Task: estimate the GGA-PBEsol result for a perovskite cell of 8 SrTiO3 units with 4 of its strontium atoms replaced by lead (one quasi-random cell, stress-free, space group P42mc) (remark: not checked against measurements).
Answer: lowest non-acoustic phonon frequency at the gamma point (40-atom cell, LO-TO splitting omitted) 53 cm^-1 and highest Γ-point optical phonon frequency (40-atom cell, without LO-TO splitting) 814 cm^-1